Computed values

Crystal  Symmetry  System  Theory  Remark  Highest phonon wavenumber at q = 0 (without LO–TO splitting) [cm⁻¹]  measured
triclinic KBr₃  P-1, #2  -  hybrid DFT (HSE06)  without LO-TO splitting  175  -
orthorhombic Ba  Cmcm, #63  -  PET-OMAD-S (machine-learned potential)  without LO-TO splitting  81  -
tetragonal CuFr₅O₂Po  P4/mmm, #123  +0.5% uniaxial deformation along [110]  DFT-PBEsol  without LO-TO splitting  601  -
cubic InTi₃B  Pm-3m, #221  -  DFT (LDA)  without LO-TO splitting  704  -
tetragonal AgRhMg₄  P4/mmm, #123  -  DFT-PBEsol  without LO-TO splitting  337  -
TiSi3C4  P3m1  -  GFN1-xTB (tight binding)  without LO-TO splitting  790  -
rhombohedral PtPb₄S₄Se  R-3m, #166  -  rev-vdW-DF2  without LO-TO splitting  247  -
hexagonal Pt₆TaSi₄  P-6m2, #187  -  hybrid DFT (HSE06)  without LO-TO splitting  474  -
rhombohedral MgCaAsCl  R-3m, #166  P = 1.5 GPa  DFT (LDA)  doubtful: it relaxed to a cell whose proportions differ from the given one's by over 8%; without LO-TO splitting  304  -
tetragonal ZnCuAgGeTe₄  I-4, #82  ε_biax = +0.75% in the (001) plane  DFT-PBEsol  without LO-TO splitting  213  -
tetragonal CdAg₂SiTe₄  I-42m, #121  with the lattice vectors of Ag₂CdGeTe₄  DFT-PBEsol  without LO-TO splitting  333  -
YPd2Al  P63/mmc  at 6 GPa  DFT (r2SCAN)  without LO-TO splitting  310  -
trigonal GeSi₅C₅Sn  P3m1, #156  P = 5 GPa  DFT (r2SCAN)  without LO-TO splitting  907  -
orthorhombic AgPt₂Pd₂Sr  Imm2, #44  -  DFT (r2SCAN)  without LO-TO splitting  246  -
YNbO4  P2/c  -  DFT-PBEsol  without LO-TO splitting  793  YNbO4 (M fergusonite (monoclinic), C2/c): highest zone-centre phonon 815 cm⁻¹ (powder, Raman-active modes only, Raman spectroscopy)
orthorhombic Co₂SrO₃  Cmmm, #65  -  CHGNet 0.3.0 (machine-learned potential)  doubtful: it relaxed to a cell whose proportions differ from the given one's by over 8%; without LO-TO splitting  413  -